formula	symmetry	method	modulus of rigidity [GPa]	Young modulus [GPa]	expt.
Cs6Rb2HfSnO8	Pc	r2SCAN	11	28	-
GeNbSbO6	P3	r2SCAN+rVV10	43	106	-
NiSi3P4	Pmc2_1, orthorhombic	r2SCAN	71	177	-
Cu2Y4O7	C2/m, monoclinic	r2SCAN+U	35	95	-
Pd5CuZnH3	I4mm	r2SCAN+rVV10	51	139	-
Cu2CaNaH6	P4/mmm, tetragonal	r2SCAN	48	119	-
SrHfTaVCo2RuSb4	R3m	PBEsol	55	142	-
Bi2MgO6	P42/mnm	r2SCAN+rVV10	70	181	-
MnNi2Pt	P4/mmm	r2SCAN	99	255	-
AlLa2I2	P-3m1, trigonal	r2SCAN	7	18	-
GeO4Se	Pnma, orthorhombic	r2SCAN+D4	53	137	-
Ti2GaCuO6	C2/m, monoclinic	r2SCAN	33	84	-
CaSrO2	R-3m, rhombohedral	r2SCAN	68	167	-
lanthanum hexaboride	Pm-3m, cubic	r2SCAN	141	335	Young's modulus 479 GPa (298 K)
Zn2SrAs2	P-3m1, trigonal	r2SCAN	38	95	-
Os4ZrHf2Sc	I4/mmm, tetragonal	r2SCAN	117	298	-